1. hexagonal La3Pd2CuIn3 in P-62m, no. 189: r2SCAN temperature coefficient of resistivity at 300 K 0.34 % per K, resistivity ρ at T = 77 K 10 micro-ohm cm, 300 K resistivity of a 8 nm line along the most conductive of the three axes 32 micro-ohm cm, current-weighted electron mean free path at 300 K 4.6 nm, transport relaxation time τ_tr (Drude model, 300 K) 9.0 fs, electronic thermal conductivity κ_e at 300 K estimated using the Wiedemann-Franz law 15 W/(m K)
2. cubic Au3TiTe4 in P-43m, no. 215: r2SCAN temperature coefficient of resistivity at 300 K 0.34 % per K, resistivity ρ at T = 77 K 33 micro-ohm cm, 300 K resistivity of a 8 nm line along the most conductive of the three axes 180 micro-ohm cm, current-weighted electron mean free path at 300 K 2.1 nm, transport relaxation time τ_tr (Drude model, 300 K) 5.4 fs, electronic thermal conductivity κ_e at 300 K estimated using the Wiedemann-Franz law 5.0 W/(m K)
3. orthorhombic BaIn in Cmcm, no. 63: r2SCAN temperature coefficient of resistivity at 300 K 0.34 % per K, resistivity ρ at T = 77 K 15 micro-ohm cm, 300 K resistivity of a 8 nm line along the most conductive of the three axes 110 micro-ohm cm, current-weighted electron mean free path at 300 K 11 nm, transport relaxation time τ_tr (Drude model, 300 K) 18 fs, electronic thermal conductivity κ_e at 300 K estimated using the Wiedemann-Franz law 11 W/(m K)
4. cubic RhIrAl2 in Fm-3m, no. 225: PBEsol+SOC temperature coefficient of resistivity at 300 K 0.39 % per K, resistivity ρ at T = 77 K 0.82 micro-ohm cm, 300 K resistivity of a 8 nm line along the most conductive of the three axes 40 micro-ohm cm, current-weighted electron mean free path at 300 K 49 nm, transport relaxation time τ_tr (Drude model, 300 K) 39 fs, electronic thermal conductivity κ_e at 300 K estimated using the Wiedemann-Franz law 110 W/(m K)
5. tetragonal Mg2Rh4GaSn in P4/mmm, no. 123: PBEsol+SOC temperature coefficient of resistivity at 300 K 0.37 % per K, resistivity ρ at T = 77 K 0.63 micro-ohm cm, 300 K resistivity of a 8 nm line along the most conductive of the three axes 33 micro-ohm cm, current-weighted electron mean free path at 300 K 56 nm, transport relaxation time τ_tr (Drude model, 300 K) 60 fs, electronic thermal conductivity κ_e at 300 K estimated using the Wiedemann-Franz law 170 W/(m K)
6. orthorhombic Ti4N3 in Cmmm, no. 65: r2SCAN temperature coefficient of resistivity at 300 K 0.46 % per K, resistivity ρ at T = 77 K 1.7 micro-ohm cm, 300 K resistivity of a 8 nm line along the most conductive of the three axes 38 micro-ohm cm, current-weighted electron mean free path at 300 K 4.4 nm, transport relaxation time τ_tr (Drude model, 300 K) 9.9 fs, electronic thermal conductivity κ_e at 300 K estimated using the Wiedemann-Franz law 25 W/(m K)
7. orthorhombic Zr3AlC in Cmcm, no. 63: r2SCAN temperature coefficient of resistivity at 300 K 0.39 % per K, resistivity ρ at T = 77 K 5.1 micro-ohm cm, 300 K resistivity of a 8 nm line along the most conductive of the three axes 27 micro-ohm cm, current-weighted electron mean free path at 300 K 3.8 nm, transport relaxation time τ_tr (Drude model, 300 K) 8.9 fs, electronic thermal conductivity κ_e at 300 K estimated using the Wiedemann-Franz law 19 W/(m K)
8. tetragonal LaRuGe3 in I4mm, no. 107: r2SCAN temperature coefficient of resistivity at 300 K 0.36 % per K, resistivity ρ at T = 77 K 4.6 micro-ohm cm, 300 K resistivity of a 8 nm line along the most conductive of the three axes 32 micro-ohm cm, current-weighted electron mean free path at 300 K 7.2 nm, transport relaxation time τ_tr (Drude model, 300 K) 11 fs, electronic thermal conductivity κ_e at 300 K estimated using the Wiedemann-Franz law 27 W/(m K)
9. tetragonal Nb2AuSn in I4/mmm, no. 139: r2SCAN temperature coefficient of resistivity at 300 K 0.36 % per K, resistivity ρ at T = 77 K 2.0 micro-ohm cm, 300 K resistivity of a 8 nm line along the most conductive of the three axes 28 micro-ohm cm, current-weighted electron mean free path at 300 K 14 nm, transport relaxation time τ_tr (Drude model, 300 K) 18 fs, electronic thermal conductivity κ_e at 300 K estimated using the Wiedemann-Franz law 58 W/(m K)
10. hexagonal Sc2AsTe in P63/mmc, no. 194: PBEsol+SOC temperature coefficient of resistivity at 300 K 0.38 % per K, resistivity ρ at T = 77 K 3.1 micro-ohm cm, 300 K resistivity of a 8 nm line along the most conductive of the three axes 29 micro-ohm cm, current-weighted electron mean free path at 300 K 7.8 nm, transport relaxation time τ_tr (Drude model, 300 K) 18 fs, electronic thermal conductivity κ_e at 300 K estimated using the Wiedemann-Franz law 30 W/(m K)
11. rhombohedral SrMg2Cu2Ge2 in R-3m, no. 166: r2SCAN temperature coefficient of resistivity at 300 K 0.36 % per K, resistivity ρ at T = 77 K 3.0 micro-ohm cm, 300 K resistivity of a 8 nm line along the most conductive of the three axes 35 micro-ohm cm, current-weighted electron mean free path at 300 K 14 nm, transport relaxation time τ_tr (Drude model, 300 K) 19 fs, electronic thermal conductivity κ_e at 300 K estimated using the Wiedemann-Franz law 39 W/(m K)
12. MoAl5 in P6322: r2SCAN temperature coefficient of resistivity at 300 K 0.41 % per K, resistivity ρ at T = 77 K 0.93 micro-ohm cm, 300 K resistivity of a 8 nm line along the most conductive of the three axes 37 micro-ohm cm, current-weighted electron mean free path at 300 K 22 nm, transport relaxation time τ_tr (Drude model, 300 K) 29 fs, electronic thermal conductivity κ_e at 300 K estimated using the Wiedemann-Franz law 62 W/(m K)
13. hexagonal SnNb3S6 in P6322, no. 182: r2SCAN temperature coefficient of resistivity at 300 K 0.38 % per K, resistivity ρ at T = 77 K 9.2 micro-ohm cm, 300 K resistivity of a 8 nm line along the most conductive of the three axes 73 micro-ohm cm, current-weighted electron mean free path at 300 K 5.0 nm, transport relaxation time τ_tr (Drude model, 300 K) 13 fs, electronic thermal conductivity κ_e at 300 K estimated using the Wiedemann-Franz law 9.8 W/(m K)
14. monoclinic Nd5Ir2 in C2/c, no. 15: r2SCAN temperature coefficient of resistivity at 300 K 0.34 % per K, resistivity ρ at T = 77 K 48 micro-ohm cm, 300 K resistivity of a 8 nm line along the most conductive of the three axes 220 micro-ohm cm, current-weighted electron mean free path at 300 K 1.4 nm, transport relaxation time τ_tr (Drude model, 300 K) 5.1 fs, electronic thermal conductivity κ_e at 300 K estimated using the Wiedemann-Franz law 3.5 W/(m K)
15. half-Heusler MgPdSb in F-43m, no. 216: PBEsol+SOC temperature coefficient of resistivity at 300 K 0.35 % per K, resistivity ρ at T = 77 K 1.9 micro-ohm cm, 300 K resistivity of a 8 nm line along the most conductive of the three axes 23 micro-ohm cm, current-weighted electron mean free path at 300 K 11 nm, transport relaxation time τ_tr (Drude model, 300 K) 13 fs, electronic thermal conductivity κ_e at 300 K estimated using the Wiedemann-Franz law 68 W/(m K)
16. CrB-type vanadium monoboride in Cmcm, no. 63: r2SCAN temperature coefficient of resistivity at 300 K 0.49 % per K, resistivity ρ at T = 77 K 0.36 micro-ohm cm, 300 K resistivity of a 8 nm line along the most conductive of the three axes 22 micro-ohm cm, current-weighted electron mean free path at 300 K 15 nm, transport relaxation time τ_tr (Drude model, 300 K) 28 fs, electronic thermal conductivity κ_e at 300 K estimated using the Wiedemann-Franz law 73 W/(m K)
17. tetragonal Pd5ZnS in P4/mmm, no. 123: r2SCAN temperature coefficient of resistivity at 300 K 0.36 % per K, resistivity ρ at T = 77 K 7.0 micro-ohm cm, 300 K resistivity of a 8 nm line along the most conductive of the three axes 55 micro-ohm cm, current-weighted electron mean free path at 300 K 8.6 nm, transport relaxation time τ_tr (Drude model, 300 K) 15 fs, electronic thermal conductivity κ_e at 300 K estimated using the Wiedemann-Franz law 19 W/(m K)
18. HgSb2 in P-3m1: r2SCAN temperature coefficient of resistivity at 300 K 0.34 % per K, resistivity ρ at T = 77 K 8.0 micro-ohm cm, 300 K resistivity of a 8 nm line along the most conductive of the three axes 49 micro-ohm cm, current-weighted electron mean free path at 300 K 5.9 nm, transport relaxation time τ_tr (Drude model, 300 K) 5.4 fs, electronic thermal conductivity κ_e at 300 K estimated using the Wiedemann-Franz law 21 W/(m K)
19. cubic Lu4Ir7Ge6 in Im-3m, no. 229: PBEsol+SOC temperature coefficient of resistivity at 300 K 0.36 % per K, resistivity ρ at T = 77 K 8.1 micro-ohm cm, 300 K resistivity of a 8 nm line along the most conductive of the three axes 72 micro-ohm cm, current-weighted electron mean free path at 300 K 5.8 nm, transport relaxation time τ_tr (Drude model, 300 K) 15 fs, electronic thermal conductivity κ_e at 300 K estimated using the Wiedemann-Franz law 15 W/(m K)
20. Ca3Pd in Pnma: r2SCAN temperature coefficient of resistivity at 300 K 0.35 % per K, resistivity ρ at T = 77 K 5.4 micro-ohm cm, 300 K resistivity of a 8 nm line along the most conductive of the three axes 54 micro-ohm cm, current-weighted electron mean free path at 300 K 11 nm, transport relaxation time τ_tr (Drude model, 300 K) 26 fs, electronic thermal conductivity κ_e at 300 K estimated using the Wiedemann-Franz law 28 W/(m K)
21. full-Heusler ScPd2Sn: r2SCAN temperature coefficient of resistivity at 300 K 0.34 % per K, resistivity ρ at T = 77 K 11 micro-ohm cm, 300 K resistivity of a 8 nm line along the most conductive of the three axes 63 micro-ohm cm, current-weighted electron mean free path at 300 K 3.7 nm, transport relaxation time τ_tr (Drude model, 300 K) 5.1 fs, electronic thermal conductivity κ_e at 300 K estimated using the Wiedemann-Franz law 16 W/(m K)
22. Ta4Nb in I4/m: PBEsol+SOC temperature coefficient of resistivity at 300 K 0.35 % per K, resistivity ρ at T = 77 K 3.5 micro-ohm cm, 300 K resistivity of a 8 nm line along the most conductive of the three axes 22 micro-ohm cm, current-weighted electron mean free path at 300 K 2.7 nm, transport relaxation time τ_tr (Drude model, 300 K) 4.4 fs, electronic thermal conductivity κ_e at 300 K estimated using the Wiedemann-Franz law 38 W/(m K)
23. tetragonal Ti4MoIr3 in I4/mmm, no. 139: PBEsol+SOC temperature coefficient of resistivity at 300 K 0.37 % per K, resistivity ρ at T = 77 K 6.1 micro-ohm cm, 300 K resistivity of a 8 nm line along the most conductive of the three axes 46 micro-ohm cm, current-weighted electron mean free path at 300 K 4.1 nm, transport relaxation time τ_tr (Drude model, 300 K) 9.8 fs, electronic thermal conductivity κ_e at 300 K estimated using the Wiedemann-Franz law 19 W/(m K)
24. Co3SnGe2 in P6/mmm: PBEsol+SOC temperature coefficient of resistivity at 300 K 0.36 % per K, resistivity ρ at T = 77 K 1.4 micro-ohm cm, 300 K resistivity of a 8 nm line along the most conductive of the three axes 5.3 micro-ohm cm, current-weighted electron mean free path at 300 K 12 nm, transport relaxation time τ_tr (Drude model, 300 K) 22 fs, electronic thermal conductivity κ_e at 300 K estimated using the Wiedemann-Franz law 81 W/(m K)